First-principles data

crystal, system, method, remark, "VBM relative to wurtzite, aligned at the anions [eV]", "lowest unoccupied level relative to that of the wurtzite phase, aligned at the anions [eV]"
"layered hexagonal AlN alloyed with Ca and Ge (12.5% and 12.5% of the cation sublattice, respectively), flat layers imposed", "zero stress, one Al36Ca6Ge6N48 special quasirandom structure (SQS)", HSE06 on r2SCAN+rVV10 geometries, not checked against measurements, 0.41, 0.31
Ga-substituted Al0.67Sc0.33N in the rocksalt structure (Ga cation-site fraction 25%), "zero stress, one Al20Sc16Ga12N48 special quasirandom structure (SQS)", HSE06 on r2SCAN+rVV10 geometries, not checked against measurements, 0.91, -0.80
Al0.67Sc0.33N in the NaCl (B1) structure with 18.8% silicon on the metal sites and compensating metal vacancies on 6.25% of them, "zero stress, one Al20Sc16Si9N48 special quasirandom structure (SQS)", HSE06 on r2SCAN+rVV10 geometries, not checked against measurements, 0.02, -0.50
layered hexagonal polymorph of Al0.67Sc0.33N (kept unbuckled) containing 2.08% magnesium in its cation sublattice and 2.08% oxygen in its anion sublattice, "zero stress, one Al31Sc16MgN47O special quasirandom structure (SQS)", HSE06 on r2SCAN+rVV10 geometries, not checked against measurements, 1.25, -0.51
"Sc-substituted GaN in the zinc blende structure, with a Sc cation site fraction of 33.3%", "zero stress, one Ga32Sc16N48 special quasirandom structure (SQS)", HSE06 on r2SCAN+rVV10 geometries, not checked against measurements, -0.18, -0.12
"AlN with 12.5% cation-site Hf doping compensated by 4.17% cation-site vacancies in the layered-hexagonal (h-BN-type) phase, layers held planar", "zero stress, one Al40Hf6N48 special quasirandom structure (SQS)", HSE06 on r2SCAN+rVV10 geometries, not checked against measurements, 0.37, 0.03
"Si-substituted AlN in the zinc blende structure, 12.5% of cation sites, charge-balanced by empty cation sites (4.17% of cation sites)", "zero stress, one Al40Si6N48 special quasirandom structure (SQS)", HSE06 on r2SCAN+rVV10 geometries, not checked against measurements, -0.03, -1.19
planar-constrained hexagonal h-AlN with 8.33% of the cations replaced by Sc, "zero stress, one Al44Sc4N48 special quasirandom structure (SQS)", HSE06 on r2SCAN+rVV10 geometries, not checked against measurements, 1.25, -0.06
O-doped rock-salt (Fm3̄m) GaN with 6.25% O on the anion sublattice and 2.08% charge-compensating vacancies on the cation sublattice, "Ga47N45O3 supercell, zero stress", HSE06 on r2SCAN+rVV10 geometries, not checked against measurements, -0.33, -1.06
layered hexagonal (held flat) Ga0.75Sc0.25N with compensating vacancies on 4.17% of the cation sites and compensating vacancies on 4.17% of the N sites, "zero stress, one Ga34Sc12N46 special quasirandom structure (SQS)", HSE06 on r2SCAN+rVV10 geometries, not checked against measurements, 0.34, -0.61
Sc-substituted AlN in the rocksalt structure (Sc cation-site fraction 50%), "zero stress, one Al24Sc24N48 special quasirandom structure (SQS)", HSE06 on r2SCAN+rVV10 geometries, not checked against measurements, 0.95, -0.85
zinc blende Ga0.75Sc0.25N with Gd on 4.17% of the cation sites, "stress-free, one quasi-random Ga34Sc12Gd2N48 cell", HSE06 on r2SCAN+rVV10 geometries, not checked against measurements; 4f levels left out, -0.08, -0.21
zinc blende Al0.75Sc0.25N with Ga on 8.33% of the cation sites, "stress-free, one quasi-random Al32Sc12Ga4N48 cell", HSE06 on r2SCAN+rVV10 geometries, not checked against measurements, -0.17, -0.81
rock salt GaN with Y on 8.33% of the cation sites, "stress-free, one quasi-random Ga44Y4N48 cell", HSE06 on r2SCAN+rVV10 geometries, not checked against measurements, 0.36, -0.99
"Y-substituted Al0.75Sc0.25N in the zinc blende structure, with an Y cation site fraction of 12.5%", "zero stress, one Al30Sc12Y6N48 special quasirandom structure (SQS)", HSE06 on r2SCAN+rVV10 geometries, not checked against measurements, -0.06, -0.72
O-doped rock-salt (Fm3̄m) Al0.83Sc0.17N with 6.25% O on the anion sublattice and 2.08% charge-compensating vacancies on the cation sublattice, "zero stress, one Al39Sc8N45O3 special quasirandom structure (SQS)", HSE06 on r2SCAN+rVV10 geometries, not checked against measurements, 0.68, -0.73